{"formula": "MoTiCu6Se8", "sg": "P-42m", "xc": "r2SCAN", "remark": "may be too low, without LO-TO splitting", "maximum phonon frequency [cm-1]": 347}
{"formula": "vacancy-ordered double perovskite rubidium hexachloropalladate", "xc": "r2SCAN+rVV10", "maximum phonon frequency [cm-1]": 353, "highest LO phonon frequency at Γ [cm-1]": 352, "phonon band centre [cm-1]": 156, "Θ_D from the first moment of the phonon DOS [K]": 300, "largest gap in the phonon spectrum [cm-1]": 90, "ZPE [meV atom⁻¹]": 29.0}
{"formula": "SnBeCu2S4", "sg": "I-42m", "xc": "r2SCAN", "maximum phonon frequency [cm-1]": 558, "highest LO phonon frequency at Γ [cm-1]": 557, "phonon band centre [cm-1]": 240, "Θ_D from the first moment of the phonon DOS [K]": 461, "largest gap in the phonon spectrum [cm-1]": 103, "ZPE [meV atom⁻¹]": 44.7}
{"formula": "Li2TeO3 (lithium tellurite)", "sg": "C2/c", "xc": "r2SCAN+rVV10", "maximum phonon frequency [cm-1]": 818, "highest LO phonon frequency at Γ [cm-1]": 818, "phonon band centre [cm-1]": 384, "Θ_D from the first moment of the phonon DOS [K]": 737, "largest gap in the phonon spectrum [cm-1]": 125, "ZPE [meV atom⁻¹]": 71.4}
{"formula": "Ti8CN7", "sg": "Fm-3m", "xc": "r2SCAN", "maximum phonon frequency [cm-1]": 677, "phonon band centre [cm-1]": 405, "Θ_D from the first moment of the phonon DOS [K]": 776, "largest gap in the phonon spectrum [cm-1]": 143, "ZPE [meV atom⁻¹]": 75.2, "specific heat at constant volume at 298 K [J/g·K]": 0.586}
{"formula": "Ca2LuNbO6", "sg": "P21/c", "xc": "r2SCAN", "maximum phonon frequency [cm-1]": 777, "phonon band centre [cm-1]": 322, "Θ_D from the first moment of the phonon DOS [K]": 618, "largest gap in the phonon spectrum [cm-1]": 124, "ZPE [meV atom⁻¹]": 59.9, "specific heat at constant volume at 298 K [J/g·K]": 0.450}
{"formula": "uklonskovite (NaMg(SO4)F·2H2O)", "xc": "r2SCAN", "maximum phonon frequency [cm-1]": 3639, "highest LO phonon frequency at Γ [cm-1]": 3639, "phonon band centre [cm-1]": 800, "Θ_D from the first moment of the phonon DOS [K]": 1534, "largest gap in the phonon spectrum [cm-1]": 1689, "ZPE [meV atom⁻¹]": 148.7}
{"formula": "CuZr2Ge4", "sg": "Cmcm", "xc": "r2SCAN", "maximum phonon frequency [cm-1]": 259, "phonon band centre [cm-1]": 168, "Θ_D from the first moment of the phonon DOS [K]": 323, "largest gap in the phonon spectrum [cm-1]": 0, "ZPE [meV atom⁻¹]": 31.3, "specific heat at constant volume at 298 K [J/g·K]": 0.307}
{"formula": "MnSr2As2", "sg": "Ibam", "xc": "r2SCAN+rVV10", "maximum phonon frequency [cm-1]": 240, "highest LO phonon frequency at Γ [cm-1]": 239, "phonon band centre [cm-1]": 134, "Θ_D from the first moment of the phonon DOS [K]": 257, "largest gap in the phonon spectrum [cm-1]": 0, "ZPE [meV atom⁻¹]": 24.9}
{"formula": "ordered ZnSe0.8S0.2", "sg": "P3m1", "xc": "r2SCAN", "maximum phonon frequency [cm-1]": 330, "phonon band centre [cm-1]": 164, "Θ_D from the first moment of the phonon DOS [K]": 315, "largest gap in the phonon spectrum [cm-1]": 6, "ZPE [meV atom⁻¹]": 30.5, "specific heat at constant volume at 298 K [J/g·K]": 0.348}
{"formula": "Na2MnSiO4 (sodium manganese silicate)", "sg": "Pc", "xc": "r2SCAN+U", "maximum phonon frequency [cm-1]": 978, "highest LO phonon frequency at Γ [cm-1]": 975, "phonon band centre [cm-1]": 381, "Θ_D from the first moment of the phonon DOS [K]": 730, "largest gap in the phonon spectrum [cm-1]": 264, "ZPE [meV atom⁻¹]": 70.8}
{"formula": "BaAuGa", "sg": "P213", "xc": "r2SCAN", "maximum phonon frequency [cm-1]": 201, "phonon band centre [cm-1]": 100, "Θ_D from the first moment of the phonon DOS [K]": 191, "largest gap in the phonon spectrum [cm-1]": 66, "ZPE [meV atom⁻¹]": 18.5, "specific heat at constant volume at 298 K [J/g·K]": 0.181}